Task: estimate the HSE12 result for a neutral P-on-N antisite (site 1 of 3) in B5N3P2 (R3m) (40-atom cell).
Answer: calculated largest gap near EF 1.056 eV and calculated occupied-unoccupied gap 1.056 eV

Q: What does DFT (PBEsol) give for the (001) surface plane of orthorhombic SrIrIn2 (#63) (12.1 Å thick)?
A: The E_surf is 1.00 J/m².

Q: What does DFT (PBEsol) give for a neutral Sc vacancy in Y2ScCu3 (P4/mmm) (24-atom cell, from the pure elements)?
A: The formation energy E_f is 2.69 eV.

Task: estimate the rSCAN result for a neutral Ir-site vacancy (V_Ir) in tetragonal Ba2IrO4 (#139) (supercell of 35 atoms).
Answer: density of states N(E) averaged over approximately EF ± 0.4 eV 0.578 states/eV per atom

Q: What does WC give for the (0001) surface plane of trigonal Mg2In7 (#162) (14.6 Å thick) (remark: doubtful: the k-mesh, or the interpolation on it, may be too coarse)?
A: The work function φ is 4.15 eV.

Task: estimate the HSE06 hybrid DFT result for monoclinic CaTlBr3 (#11).
Answer: calculated minimum direct energy gap 4.685 eV and hole effective mass (harmonic mean over directions) 0.967 m₀

Q: What does AM05 give for rhombohedral ScInGaCrO6 (#146)?
A: The net magnetic moment μ is 0.30 Bohr magnetons per atom.

Task: estimate the TASK result for tetragonal CaAg2Si2 (#139).
Answer: density of states N(E) averaged over approximately EF ± 0.4 eV 0.258 states/eV per atom

Task: estimate the OFR2 result for monoclinic Hf5Nb3In4 (#8) (remark: doubtful: the average over energy may be far from the value at the Fermi level itself, and can even change the other way).
Answer: density of states N(E) averaged over approximately EF ± 0.4 eV 0.804 states/eV per atom

Task: estimate the DFT-LDA result for a neutral La-site vacancy (V_La) in rhombohedral RbLaS2 (#166) (supercell of 28 atoms).
Answer: net spin magnetic moment per cell 2.995 μ_B and maximum spin magnetic moment on a single atom 0.226 μ_B

Task: estimate the DFT (PBEsol) result for a neutral Ge-site vacancy (V_Ge) (next to 4 Ge, 2 Ta and 2 Ti) in tetragonal TiTaCu2Ge4 (#99) (pure-element reservoirs, 32-atom supercell).
Answer: formation energy E_f 1.39 eV

Task: estimate the PET-OMat-S (machine-learned potential) result for HfSb3 (Cmcm).
Answer: Debye temperature from elastic constants 220.6 K

Task: estimate the EAM (force field) result for the (100) surface plane of tetragonal ZrPd3 (#139) (5.9 Å thick).
Answer: E_surf 1.68 J/m²

Q: What does r2SCAN+SOC give for tetragonal TaMo3 (#123)?
A: The density of states N(E) averaged over approximately EF ± 0.4 eV is 0.501 states/eV per atom.

Task: estimate the r2SCAN meta-GGA result for the (11-20) surface plane of trigonal In3AlN3P (#156) (3.5 Å thick).
Answer: electron affinity χ 3.59 eV

Q: What does DFT (PBEsol) give for Mo3WOs2Te8 (P1)?
A: The cell volume per atom is 24.7 A^3/atom.

Task: estimate the HSE06 hybrid DFT result for VPt3 (Pm-3m).
Answer: density of states N(E) averaged over approximately EF ± 0.4 eV 0.454 states/eV per atom, spin polarization near the Fermi level 35.08 % and maximum spin magnetic moment on a single atom 1.878 μ_B
When VPt3 (phase not stated) is measured, the ordered moment is 1 μB (for V, 1.7 K, atomically ordered).

Q: What does r2SCAN meta-GGA give for a neutral Ge-site vacancy (V_Ge) (site 1 of 3) in tetragonal La2Pd3RuGe4 (#115) (supercell of 30 atoms)?
A: The mean outward relaxation of the nearest neighbours around the defect is -0.054 angstrom and the maximum change in position of a host atom is 0.056 angstrom.

Task: estimate the SOGGA result for the (100) surface plane of tetragonal La2Ir2Pt2P3 (#119) (4.1 Å thick).
Answer: density of states N(E) averaged over approximately EF ± 0.2 eV 0.652 states/eV per atom

Q: What does r2SCAN meta-GGA give for the (010) surface plane of monoclinic LaCoAl (#12) (6.6 Å thick)?
A: The average nearest-neighbor distance ⟨dNN⟩ is 2.370 angstrom, the slab thickness between the outermost nuclei is 4.875 angstrom and the minimum nearest-neighbour distance is 2.301 angstrom.

Task: estimate the DFT (PBEsol) result for tetragonal RhCo (#141).
Answer: density of states N(E) averaged over approximately EF ± 0.2 eV 1.626 states/eV per atom, mean Fermi speed 2.848 10⁵ m/s, spin polarization near the Fermi level -4.41 % and maximum spin magnetic moment on a single atom 1.444 μ_B

Task: estimate the DFT (PBEsol) result for RaSr3S4 (Cmmm).
Answer: K0 50 GPa

Q: What does r2SCAN meta-GGA give for tetragonal HfV2WN2 (#99)?
A: The cell volume per atom is 11.7 A^3/atom.

Task: estimate the r2SCAN meta-GGA result for S substituting for O (next to 3 Ni) in Ni3Zn2O8 (C2/m) (6.25% S).
Answer: length of lattice vector a 9.325 angstrom, cell parameter along the b axis 5.717 angstrom, unit-cell parameter c 4.998 angstrom, average nearest-neighbor distance at the 3-coordinate dopant site 2.000 angstrom and relative change in volume per atom 2.874 %